Simulation summary

* IrGa4Al [I4/mcm]: DFT-r2SCAN theoretical E$_{g}$ 0.00 eV
* LiNiRuSi [F-43m]: DFT-r2SCAN density ρ 7.31 g/cc, energy above the convex hull of competing phases -53 meV atom⁻¹, atomisation energy per atom 4.80 eV per atom, total DOS at the Fermi energy 0.31 per eV per atom
* wurtz-stannite Li$_{2}$CdSnS$_{4}$, (010)-oriented surface: DFT-r2SCAN valence band maximum below the vacuum level 6.34 eV
* Ta$_{2}$Mn$_{3}$Ir [P6$_{3}$/mmc]: DFT-r2SCAN V/N 14.4 Å^3/atom
* KYRuH6 [F-43m]: DFT-r2SCAN density ρ 4.04 g/cc, energy above the convex hull of competing phases -2 meV atom⁻¹, atomisation energy per atom 3.30 eV per atom
* Pr$_{2}$VSbO$_{8}$ [I-4m2]: DFT-r2SCAN E$_{form}$ -2.81 eV per atom
* BaPtAuSn$_{2}$ [P4/nmm], (113)-oriented surface: DFT-r2SCAN γ$_{surf}$ 0.80 J m⁻²
* Ti$_{16}$Fe$_{15}$Sb [Fm-3m]: DFT-r2SCAN shear modulus 56 GPa, Young's modulus E 142 GPa
* Ac$_{5}$Rh$_{2}$O$_{12}$ [C2/m]: DFT-r2SCAN E$_{form}$ -2.75 eV per atom
* ZnZr$_{8}$N$_{4}$ [I4/m], (100)-oriented surface: DFT-r2SCAN γ$_{surf}$ 1.77 J m⁻²
* YSb$_{3}$Te$_{6}$ [P2$_{1}$/m]: r2SCAN+rVV10 magnetization M 0.00 Bohr magnetons per atom
* Na4MgSi2Se6 [C2], neutral Se vacancy, Se-rich: DFT-r2SCAN defect formation energy 2.74 eV